| formula | symmetry | case | method | remark | result |
|---|---|---|---|---|---|
| SnGeSi2O8 | Imm2 | +2% biaxial strain in the (010) plane, other dimensions held | DFT-r2SCAN | - | hole mass (harmonic mean over directions) 1.378 m_e |
| tetragonal ordered Al₀.₂₅In₀.₅Ga₀.₂₅As | P4̄2m, No. 111 | uniaxial [001] strain of +1.6%, laterally clamped | DFT-r2SCAN | - | hole mass (harmonic mean over directions) 0.105 m_e; energy relative to the unstrained cell 1.949 meV/atom; uniaxial stress, positive in tension 1.569 GPa |
| cubic Sr₂HfPbO₆ | Fm3̄m, No. 225 | - | RPBE | - | hole mass (harmonic mean over directions) 1.286 m_e |
| BaPbN2C2S2Cl2 | Pm | -2.4% uniaxial strain along [010] | DFT (LDA) | doubtful | hole mass (harmonic mean over directions) 0.962 m_e |
| tetragonal ordered Cs₀.₅Na₀.₅F | P4/mmm, No. 123 | - | DFT (LDA) | doubtful | hole mass (harmonic mean over directions) 1.460 m_e |
| tetragonal ordered Sn₀.₁Si₀.₄Ge₀.₅ | I4̄m2, No. 119 | - | GFN1-xTB (tight binding) | doubtful: the gap is so narrow that the bands may be inverted | hole mass (harmonic mean over directions) 0.146 m_e |
| Sn₂GeMgO₄ | - | 2D sheet | DFT-PBEsol | - | hole mass (harmonic mean over directions) 4.326 m_e |
| monoclinic ordered Sc₀.₆In₀.₄N | C2/m, No. 12 | uniaxial [001] strain of +1%, laterally clamped | DFT-PBEsol | doubtful: the differences between the cells may be largely numerical noise or rounding | hole mass (harmonic mean over directions) 0.493 m_e |
| orthorhombic ordered Ga₀.₇₅Al₀.₂₅As | Amm2, No. 38 | - | RPBE+D3 | - | hole mass (harmonic mean over directions) 0.107 m_e |
| monoclinic ordered Sc₀.₂₅Al₀.₇₅N | C2/m, No. 12 | lattice fixed to that of GaAl₃N₄ | DFT-PBEsol | - | hole mass (harmonic mean over directions) 0.466 m_e |
| monoclinic ordered Mg₀.₅Cd₀.₅Cl₂ | P2/m, No. 10 | - | GLLB-SC | doubtful | hole mass (harmonic mean over directions) 1.440 m_e |
| tetragonal scandium arsenate | I4̄, No. 82 | - | DFT-PBEsol | doubtful | hole mass (harmonic mean over directions) 3.341 m_e |
| rhombohedral NaBiSeTe | R3m, No. 160 | - | DFT-PBEsol | doubtful | hole mass (harmonic mean over directions) 0.704 m_e |
| monoclinic PbCdSe₂ | Cm, No. 8 | - | DFT-PBEsol | doubtful | hole mass (harmonic mean over directions) 0.348 m_e |
| antifluorite potassium selenide | - | under biaxial strain of +3% in the (001) plane, other dimensions fixed | DFT (LDA) | doubtful | hole mass (harmonic mean over directions) 2.802 m_e |
| rhombohedral ordered Cd₀.₂Hg₀.₂Zn₀.₆S | R3m, No. 160 | under biaxial strain of -1.6% in the (0001) plane | DFT-PBEsol | - | hole mass (harmonic mean over directions) 0.336 m_e; energy relative to the unstrained cell 4.445 meV/atom; mean in-plane stress, positive in tension -1.942 GPa |